Calculated properties

| formula | case | method | remark | result |
|---|---|---|---|---|
| polar orthorhombic (Pca21) Hf0.5Zr0.5O2 with La on 12.5% of the cation sites, Ti on 6.25% of the cation sites and compensating vacancies on 3.12% of the O sites | stress-free, one quasi-random Hf13Zr13La4Ti2O62 cell, single domain, axis 1 the long one and 3 along the polarization as counted from fluorite | r²SCAN+rVV10 | not checked against measurements; functionals disagree widely | d33 -0.1 pm/V; thin-film piezoelectric coefficient d33,f along c, substrate-clamped -0.17 pm/V |
| wurtzite Al₀.₆₇Sc₀.₃₃N co-doped with Ca (8.33% of cation sites) and Ti (8.33% of cation sites) | single-domain, fully relaxed Al₂₄Sc₁₆Ti₄Ca₄N₄₈ supercell, one special quasi-random structure | LDA | the same calculation in r2SCAN+rVV10 missed its lab check; uncertain, as one strain is very soft; functionals disagree widely | d33 274.7 pm/V |